First-principles data

Q: What does a search for hops corrected in HSE06 (with a learned potential, which alone relaxed some or all structures) give for In2Si2O7 (#227) (ion: Cu, by: interstitial, directions: 1)?
A: The migration barrier for interstitial Cu along the easiest path, by HSE06 is 1.40 eV.

Q: What does a search for hops corrected in HSE06 (with a learned potential, which alone relaxed some or all structures) give for BaLa2O4 (#62) (ion: Cu, by: interstitial, directions: 1)?
A: The migration barrier for interstitial Cu along the easiest path, by HSE06 is 1.19 eV.

Task: estimate the a search for hops corrected in HSE06 (with a learned potential, which alone relaxed some or all structures) result for C (#227) (remark: here with no correction for the supercell's size).
Answer: migration barrier for interstitial Cu along the easiest path, by HSE06 0.51 eV

Q: What does HSE06 (on a learned potential's structures, which DFT didn't relax again where its forces were small, with any size correction from that potential's own relaxations, and in HSE06's lattice) give for CaB4O7 (Pmn21) (ion: Cu, by: interstitial, directions: 1)?
A: The migration barrier for interstitial Cu along the easiest path, by HSE06 is 1.48 eV.